First-principles data

Sr5O4 (P4/nmm, no. 129) was studied in r²SCAN, where its volume equals 20.6 Å³/atom.